Calculations on the gas-phase dissociative ionization e⁻ + HfH(NMe2)2 → Hf(NMe2)2⁺ + H + 2 e⁻ with ωB97M-V//ωB97X-D3(BJ) (remark: not checked against measurements) yield a thermochemical threshold energy at 0 K of 8.82 eV. With optB88-vdW//rev-vdW-DF2, we obtain for the ring cleavage of cyclo[BBB]* to give BBB* on the (0001) facet of Ru (remark: the same calculation in rev-vdW-DF2 missed its lab check) an activation barrier from the adsorbed reactant of 0.10 eV. With harmonic transition-state theory on rev-vdW-DF2, we obtain for the surface reaction MoHO2Br(ads) + H(ads) → MoO2Br(ads) + H2(ads) on Mo(110) (remark: this method missed its lab check on barriers) a log10 of the forward rate constant in s⁻¹ (200 °C, per site at unit coverages) of 1.5, a log10 of the forward rate constant in s⁻¹ (300 °C, per site at unit coverages) of 3.7, a log10 of the forward rate constant in s⁻¹ (400 °C, per site at unit coverages) of 5.2 and a log10 of the backward rate constant in s⁻¹ (300 °C, per site at unit coverages) of 10.3. With r2SCAN+rVV10//rev-vdW-DF2, we obtain for cleavage of chlorine from surface-bound WOCl4, with WOCl3 and Cl both staying adsorbed, on tetragonal WSi2(112) terminated by silicon (remark: the same calculation in rev-vdW-DF2 missed its lab check; the barrier may be too low, as DFT didn't follow the whole path; the saddle is mainly another motion than the bond's breaking) an activation barrier from the adsorbed reactant of 0.26 eV and an energy of the transition state relative to the gas-phase reactant of -2.30 eV. Calculations on a single gas-phase pair of neutral Cl and Bi atoms (lowest state found, positive when the dipole vector (− to +) points toward Bi) with scalar-relativistic r2SCAN yield a dipole moment (0.3 Å apart) of 3.83 D, a dipole moment (0.35 Å apart) of 4.43 D, a dipole moment (0.4 Å apart) of 4.31 D, a dipole moment (0.45 Å apart) of 2.17 D, a dipole moment (0.5 Å apart) of -1.69 D and a dipole moment (0.6 Å apart) of -3.08 D. Calculations on an adatom of Mo on the S face of free-standing Janus 2H-MoSSe monolayer with HSE06 hybrid DFT (remark: the same atoms are lower as another defect; such values missed their lab check) yield a transition level above valence band (+1/0) of 1.46 eV, a transition level below conduction band (+1/0) of 0.64 eV, a transition level relative to the vacuum level (+1/0) of -4.61 eV, a transition level above valence band (0/-1) of 2.33 eV, a transition level below conduction band (0/-1) of -0.23 eV and a transition level relative to the vacuum level (0/-1) of -3.73 eV. Calculations on the loss of F⁻ from TaF5 on gas-phase electron attachment to leave neutral TaF4 with ωB97M-V//ωB97X-D3(BJ) (remark: not checked against measurements) yield a thermochemical threshold energy at 0 K of 2.63 eV. With r2SCAN meta-GGA, we obtain for interstitial F at the metastable form of the coincidence interface of IrAl(110) with O-terminated α-quartz SiO2(0001) (areal solute density 1/1.27 nm⁻², commensurate 10:6 surface cells, θ = 0°, ε(SiO2) = 1.4%, -0.6%) (remark: not checked against measurements; an idealized interface, with no sites tried inside the SiO2; the partner has distorted; the clean interface may be only metastable; the host has moments that may be an artifact; the conductor would break within itself first; the fracture surfaces are metastable; the bare oxygen-rich face may have a lower form) a free-surface segregation energy from an interstitial site in bulk IrAl (negative if bound) (solute on the IrAl fracture surface) of -7.47 eV. Calculations on the reaction O-H* + AlMe3 → O-AlMe2* + CH4 (AlMe3 = trimethylaluminium) on a-SiO2 slab with 4.1 surface OH per nm² (in-plane cell area 1.45 nm²) with optB88-vdW//r2SCAN+rVV10 (remark: not checked against measurements; one patch of a glass that a learned potential made; the slab has a lower form) yield a reaction energy (from the separated reactants to the adsorbed products) of -2.78 eV, a reaction energy (from the separated reactants to the separated products) of -2.48 eV and a desorption energy of the gaseous product of 0.30 eV. Calculations on the dissociative attachment reaction e⁻ + [MgF2]2(g) → MgF2⁻(g) + MgF2(g) with ωB97M-V//ωB97X-D3(BJ) (remark: not checked against measurements) yield a thermochemical threshold energy at 0 K of 1.92 eV. With RPBE//rev-vdW-DF2, we obtain for the surface reaction CH3CH(CH3)NCCH2_ads → CH3C(CH3)NCCH2_ads + H_ads on NiSi(111), Ni/Si termination an activation barrier from the adsorbed reactant of 1.06 eV and an energy of the transition state relative to the gas-phase reactant of -0.23 eV. Calculations on the gas-phase dissociative ionization e⁻ + Ir(Me-amd)(CO) → Ir(Me-amd) + CO⁺ + 2 e⁻ (Me-amd: N,N'-dimethylacetamidinato) with r2SCAN-D4//ωB97X-D3(BJ) (remark: not checked against measurements) yield a thermochemical threshold energy at 0 K of 17.44 eV.